DFT results

Q: What does DFT-HSE06 give for BaMgAu (space group P4/nmm)?
A: The lowest optical phonon frequency at Γ (imaginary shown as negative) is 41.80 cm^-1.